{"compound": "Mn3Ge2Sb8", "space_group": "No. 148", "method": "DFT (r2SCAN)", "heat of formation [eV atom⁻¹]": -0.01}
{"compound": "GaTiN (gallium titanium nitride)", "space_group": "No. 123", "method": "DFT (r2SCAN)", "heat of formation [eV atom⁻¹]": -1.07}